Computed values

Task: estimate the r2SCAN-D4//ωB97X-D3(BJ) result for dissociative electron ionisation of an isolated SnCl(OH) molecule giving neutral Sn(OH), Cl⁺ and 2 outgoing electrons (remark: not checked against measurements).
Answer: thermochemical threshold energy at 0 K 17.22 eV

Q: What does r2SCAN-D4//ωB97X-D3(BJ) give for dissociative electron capture by gaseous MgCl(SH) to give Mg(SH) + Cl⁻ (remark: not checked against measurements)?
A: The thermochemical threshold energy at 0 K is 1.14 eV.

Task: estimate the ωB97M-V//ωB97X-D3(BJ) result for the gas-phase dissociative electron attachment e⁻ + GaEtCl → GaEt + Cl⁻ (remark: not checked against measurements).
Answer: thermochemical threshold energy at 0 K -0.60 eV

Q: What does B2GP-PLYP-D3(BJ)//ωB97X-D3(BJ) give for the gas-phase dissociative ionization e⁻ + GaCl2(OiPr) → GaCl2⁺ + OiPr + 2 e⁻ (remark: not checked against measurements)?
A: The thermochemical threshold energy at 0 K is 11.95 eV.

Q: What does B2GP-PLYP-D3(BJ)//ωB97X-D3(BJ) give for dissociative ionization of gaseous Hf(SiCl₃)Cl₃ by electron impact to give HfCl₃ + SiCl₃⁺ + 2 e⁻ (remark: not checked against measurements)?
A: The thermochemical threshold energy at 0 K is 10.71 eV.

Task: estimate the r2SCAN-D4//ωB97X-D3(BJ) result for the gas-phase dissociative ionization e⁻ + In(allyl)Me2 → In(allyl)Me⁺ + CH3 + 2 e⁻ (remark: not checked against measurements).
Answer: thermochemical threshold energy at 0 K 8.35 eV

Task: estimate the r2SCAN-D4//ωB97X-D3(BJ) result for the electron-attachment-induced fragmentation of vapor-phase SbClBr₂ into SbClBr⁻ and neutral Br (remark: not checked against measurements; a ground state's spin is unsure).
Answer: thermochemical threshold energy at 0 K 0.91 eV

Task: estimate the CCSD(T)//ωB97X-D3(BJ) result for the electron-attachment-induced fragmentation of vapor-phase SnCl₂I into SnClI⁻ and neutral Cl (remark: not checked against measurements).
Answer: thermochemical threshold energy at 0 K 0.17 eV

Task: estimate the B2GP-PLYP-D3(BJ)//ωB97X-D3(BJ) result for electron-impact ion-pair formation from gas-phase As(SH) giving As⁺ + SH⁻ (remark: not checked against measurements; an atom's spin-orbit lowering may be too small).
Answer: thermochemical threshold energy at 0 K 9.94 eV

Q: What does B2GP-PLYP-D3(BJ)//ωB97X-D3(BJ) give for dissociative electron ionisation of an isolated SiF(NH₂) molecule giving neutral Si(NH₂), F⁺ and 2 outgoing electrons (remark: not checked against measurements)?
A: The thermochemical threshold energy at 0 K is 23.64 eV.

Q: What does B2GP-PLYP-D3(BJ)//ωB97X-D3(BJ) give for the SiCl⁺ + SiH₃ + 2e⁻ channel in electron ionization of gas-phase Si(SiH₃)Cl (remark: not checked against measurements)?
A: The thermochemical threshold energy at 0 K is 9.66 eV.

Q: What does CCSD(T)//ωB97X-D3(BJ) give for the gas-phase ion-pair formation e⁻ + MoO2EtCl → MoO2Cl⁻ + C2H5⁺ + e⁻ (remark: not checked against measurements; some of this molecule's thresholds have a large triples correction; a ground state's spin is unsure)?
A: The thermochemical threshold energy at 0 K is 8.57 eV.

Q: What does ωB97M-V//ωB97X-D3(BJ) give for the gas-phase dissociative ionization e⁻ + BMe(AsH3) → B(AsH3)⁺ + CH3 + 2 e⁻ (remark: not checked against measurements; a ground state's spin is unsure)?
A: The thermochemical threshold energy at 0 K is 10.51 eV.

Task: estimate the B2GP-PLYP-D3(BJ)//ωB97X-D3(BJ) result for the gas-phase dissociative electron attachment e⁻ + ZnMe(OSiH3) → ZnMe⁻ + SiH3O (remark: not checked against measurements).
Answer: thermochemical threshold energy at 0 K 3.99 eV

Q: What does PBE0-D3(BJ)//ωB97X-D3(BJ) give for the gas-phase dissociative ionization e⁻ + Ti(NH2)(NMe2)2 → Ti(NH2)(NMe2) + NMe2⁺ + 2 e⁻ (remark: not checked against measurements; a structure keeps a stray imaginary mode; a ground state's spin is unsure; the ion is taken intact, though it has a lower isomer)?
A: The thermochemical threshold energy at 0 K is 12.13 eV.

Task: estimate the PBE0-D3(BJ)//ωB97X-D3(BJ) result for dissociative electron ionisation of an isolated MnH(CO)₃ molecule giving neutral Mn(CO)₃, H⁺ and 2 outgoing electrons (remark: not checked against measurements; a ground state's spin is unsure).
Answer: thermochemical threshold energy at 0 K 16.03 eV

Task: estimate the CCSD(T)//ωB97X-D3(BJ) result for the gas-phase ion-pair process e⁻ + AlF(NH₂)₂ → AlF(NH₂)⁺ + NH₂⁻ + e⁻ (remark: not checked against measurements).
Answer: thermochemical threshold energy at 0 K 11.48 eV

Q: What does r2SCAN-D4//ωB97X-D3(BJ) give for the gas-phase dissociative ionization e⁻ + SnH2Et → SnHEt⁺ + H + 2 e⁻ (remark: not checked against measurements)?
A: The thermochemical threshold energy at 0 K is 9.86 eV.

Task: estimate the PBE0-D3(BJ)//ωB97X-D3(BJ) result for the gas-phase dissociative ionization e⁻ + Cu(nacnac)(PH3) → Cu(nacnac) + PH3⁺ + 2 e⁻ (nacnac: N,N'-dimethyl-2,4-pentanediiminato) (remark: not checked against measurements).
Answer: thermochemical threshold energy at 0 K 10.87 eV

Q: What does r2SCAN-D4//ωB97X-D3(BJ) give for the gas-phase ion-pair dissociation e⁻ + SiH₂(NH₂) → SiH(NH₂)⁺ + H⁻ + e⁻ (remark: not checked against measurements)?
A: The thermochemical threshold energy at 0 K is 9.95 eV.

Task: estimate the PBE0-D3(BJ)//ωB97X-D3(BJ) result for dissociative electron capture by gaseous TaOCl₂ to give TaCl₂ + O⁻ (remark: not checked against measurements; a ground state's spin is unsure).
Answer: thermochemical threshold energy at 0 K 6.53 eV

Task: estimate the ωB97M-V//ωB97X-D3(BJ) result for SiCl₃⁻ formation from Ti(SiCl₃)Cl₃ by gas-phase DEA with loss of neutral TiCl₃ (remark: not checked against measurements).
Answer: thermochemical threshold energy at 0 K -1.37 eV

Task: estimate the PBE0-D3(BJ)//ωB97X-D3(BJ) result for the electron-attachment-induced fragmentation of vapor-phase SnF₂Br into SnF₂⁻ and neutral Br (remark: not checked against measurements).
Answer: thermochemical threshold energy at 0 K 0.07 eV

Q: What does PBE0-D3(BJ)//ωB97X-D3(BJ) give for the reaction W(CO)₃(N₂)(g) + e⁻ → W(CO)₂(N₂)⁻(g) + CO⁺(g) + e⁻ (remark: not checked against measurements)?
A: The thermochemical threshold energy at 0 K is 14.80 eV.